{"formula": "AlCuNiNb", "sg": "#186", "xc": "vdW-DF3-opt1", "average volume per atom [A^3/atom]": 13.7}
{"formula": "Al2ZnO4 spinel", "sg": "#227", "case": "biaxially strained by -1% in the (110) plane", "xc": "r²SCAN", "mass density [g/cc]": 4.681, "mean nearest-neighbour (NN) spacing [Å]": 1.905, "d_min(Al–first shell) [Å]": 1.898, "longest center-to-vertex distance in the Al coordination polyhedron [Å]": 1.911, "lattice strain Δd/d_0 of the (110) planes [%]": 0.681, "observed": "unstrained Al2ZnO4 (gahnite, Fd-3m): density 4.62 g/cm³ (298 K, specific gravity)"}
{"formula": "ordered Ga0.25Al0.75P", "sg": "#156", "xc": "r²SCAN", "mass density [g/cc]": 2.780, "mean nearest-neighbour (NN) spacing [Å]": 2.367, "lattice parameter a [Å]": 3.861, "cell length c [Å]": 12.70, "average P-site bond length (4 nearest neighbors) [Å]": 2.370}
{"formula": "RbMgSbCl6", "sg": "P312", "xc": "GGA-PBEsol", "B_0 [GPa]": 16}
{"formula": "ordered SbNTe0.5Se0.5", "sg": "#2", "xc": "PBEsol+D3(BJ)", "remark": "doubtful: it includes the strain energy of another functional's geometry", "ΔE_mix vs. P21/c SbNTe and P21/c SbNSe [meV/atom]": 3.112}
{"formula": "Pb2Mg2S3Se", "sg": "Pmm2", "xc": "GGA-PBEsol", "remark": "without LO-TO splitting", "highest optical phonon frequency at Γ [cm-1]": 327}
{"formula": "Tl2TeS4", "sg": "#87", "xc": "r²SCAN", "mass density [g/cc]": 5.642, "mean nearest-neighbour (NN) spacing [Å]": 2.596, "lattice parameter a [Å]": 7.457, "cell length c [Å]": 7.035, "avg. distance from Tl to its 4 NNs [Å]": 2.580}
{"formula": "Sn3O4", "sg": "#14", "xc": "r²SCAN+rVV10", "average volume per atom [A^3/atom]": 16.1}
{"formula": "ZnPb2O2I2", "sg": "#12", "xc": "r²SCAN+rVV10", "remark": "without LO-TO splitting", "highest optical phonon frequency at Γ [cm-1]": 543}
{"formula": "Cu2CaSiS4", "sg": "#121", "case": "+1.6% [100] uniaxial strain", "xc": "GW (G₀W₀@r²SCAN)", "calculated band gap [eV]": 2.70}
{"formula": "Au3TaSSe3", "sg": "R3m", "xc": "MACE-MPA-0+D3(BJ) (machine-learned potential)", "formation energy from the elements [eV per atom]": -0.26}
{"formula": "Ga2Sr3O6", "sg": "#139", "xc": "PET-MAD-S 1.6+D3(BJ) (machine-learned potential)", "elastic modulus C44 [GPa]": 63.62, "Hill-averaged Poisson ratio": 0.287}
{"formula": "TiAg2SeTe2", "sg": "#36", "case": "with the lattice vectors of Ag2SnSeTe2", "xc": "GGA-PBEsol", "calculated band gap [eV]": 0.22}
{"formula": "BeSe2", "sg": "C2/m", "xc": "GGA-PBEsol", "average volume per atom [A^3/atom]": 18.5}
{"formula": "GeSi8C", "sg": "#160", "xc": "HSE12s", "average volume per atom [A^3/atom]": 18.3}
{"formula": "Ag3PdNi", "sg": "P2/m", "xc": "MACE-MPA-0 (machine-learned potential)", "average volume per atom [A^3/atom]": 16.1}
{"formula": "ordered Hf0.5Ti0.5PdW", "sg": "#44", "case": "+1.5% [010] uniaxial strain", "xc": "PET-OMat-S (machine-learned potential)", "remark": "without LO-TO splitting", "highest optical phonon frequency at Γ [cm-1]": 275}
{"formula": "In8As7Sb", "sg": "P-4m2", "xc": "LDA", "formation energy from the elements [eV per atom]": -0.18}
{"formula": "ordered CaGe2As0.5P1.5", "sg": "#6", "case": "shear strain of +4.5% between the [010] and [001] directions", "xc": "HSE06", "calculated band gap [eV]": 0.00}
{"formula": "SnAl2Si3O11", "sg": "#1", "xc": "DD-r²SCANH", "calculated direct gap E_g,dir [eV]": 6.744}
{"formula": "MgCu2Sr2O2S2", "sg": "#139", "xc": "MACE-MPA-0 (machine-learned potential)", "B_0 [GPa]": 76}
{"formula": "Ga4NPSbAs", "sg": "#82", "xc": "PET-OMat-S (machine-learned potential)", "elastic modulus C44 [GPa]": 63.20, "Hill-averaged Poisson ratio": 0.238, "Vickers hardness H_V from an empirical formula [GPa]": 7.167, "v_L (polycrystal) [km s⁻¹]": 5.116, "aggregate shear-wave velocity V_S [km s⁻¹]": 2.999, "elastic Debye temperature θ_D [K]": 361.8}
{"formula": "Nb5Ti", "sg": "#65", "case": "at a pressure of 7.5 GPa", "xc": "HSE06", "remark": "without LO-TO splitting", "highest optical phonon frequency at Γ [cm-1]": 239}
{"formula": "Al2Pd3", "sg": "#139", "xc": "HSE06", "calculated band gap [eV]": 0.00}